[SevenNet-0 (machine-learned potential)] GeMgPb₂S₄ in Pmm2, no. 25: lowest q = 0 optical phonon frequency ν_opt (minus sign if imaginary) = -142.4 cm^-1
[PBEsol] B₄CrV in Pmma, no. 51: lowest q = 0 optical phonon frequency ν_opt (minus sign if imaginary) = 157.0 cm^-1
[PET-OMat-S (machine-learned potential)] Ir₂NpSi₂ in P4/nmm, no. 129 (remark: not the ground state): lowest q = 0 optical phonon frequency ν_opt (minus sign if imaginary) = 60.72 cm^-1
[PET-OMat-S (machine-learned potential)] GeS₂Se₂Zn₃ in Cmmm, no. 65: lowest q = 0 optical phonon frequency ν_opt (minus sign if imaginary) = -92.90 cm^-1
[PET-OMAD-S (machine-learned potential)] Ag₃Li₄ in I4/mmm, no. 139: lowest q = 0 optical phonon frequency ν_opt (minus sign if imaginary) = 60.86 cm^-1
[PBEsol] Mg2La2Sb2O in I4/mmm: lowest q = 0 optical phonon frequency ν_opt (minus sign if imaginary) = 69.91 cm^-1
[rigid-ion Morse (force field)] ZnSnO3 in Amm2: lowest q = 0 optical phonon frequency ν_opt (minus sign if imaginary) = -56.88 cm^-1
[HISS] Au₄In₃La in P4/mmm, no. 123: lowest q = 0 optical phonon frequency ν_opt (minus sign if imaginary) = -40.39 cm^-1
[PBEsol] Au₃Cr in Pm3̄m, no. 221: lowest q = 0 optical phonon frequency ν_opt (minus sign if imaginary) = 87.14 cm^-1
[PET-OMat-S (machine-learned potential)] Ca2Zn6SiGe in Amm2: lowest q = 0 optical phonon frequency ν_opt (minus sign if imaginary) = 66.88 cm^-1
[rVV10] C₆H₄Br₂O₂Se in Pc, no. 7, under 1 GPa: lowest q = 0 optical phonon frequency ν_opt (minus sign if imaginary) = 28.61 cm^-1
[r2SCAN] GeLi₂Se₃ in Cm, no. 8: lowest q = 0 optical phonon frequency ν_opt (minus sign if imaginary) = 33.87 cm^-1
[SevenNet-l3i5 (machine-learned potential)] Ba3Ga4Si2 in C2/m: lowest q = 0 optical phonon frequency ν_opt (minus sign if imaginary) = 38.20 cm^-1
[LDA] S₂Zr, 2D form: lowest q = 0 optical phonon frequency ν_opt (minus sign if imaginary) = 162.7 cm^-1
[EAM (force field)] W2PtAl3 in R-3m (remark: doubtful: it relaxed to a cell whose proportions differ from the given one's by over 8%): lowest q = 0 optical phonon frequency ν_opt (minus sign if imaginary) = 70.33 cm^-1
[PBEsol] C₄Ga₄LiNa₃ in P6̄m2, no. 187: lowest q = 0 optical phonon frequency ν_opt (minus sign if imaginary) = -120.8 cm^-1